DFT results

[r2SCAN] PtNiW2 (#123): theoretical band gap = 0.0 eV